[rev-vdW-DF2] decomposition of *HCOOH to *HCO and *OH on CH2CHCH2-modified Ru(0001) (CH2CHCH2 coverage 2.9 nm⁻²), 1.02 nm² cell (remark: not checked against measurements; an adsorbed state may be short-lived): ΔE_rxn (species adsorbed separately) = -0.58 eV